Simulation summary

compound  symmetry  method  bulk modulus [GPa]
V2In  I4/mmm  r²SCAN  145
Sc$_{3}$Cu$_{4}$Si$_{2}$  P$\bar{6}$2m, no. 189  GGA-PBEsol  122
Sc$_{3}$Ru$_{2}$NiSn$_{3}$  P$\bar{6}$2m, no. 189  PET-OMat-S (machine-learned potential)  115
MgHgZn$_{2}$Te$_{3}$Se  P1, no. 1  GGA-PBEsol  46
Ti$_{2}$RhS$_{4}$  C2/m, no. 12  GGA-PBEsol  115
Pd$_{6}$AuSb$_{2}$  C2/m, no. 12  GGA-PBEsol  161
Co$_{2}$PdNi  I$\bar{4}$m2, no. 119  PET-OMat-S (machine-learned potential)  162
BiSb$_{3}$Se$_{2}$Te$_{4}$  Pm, no. 6  PET-OMAD-S+D3(BJ) (machine-learned potential)  47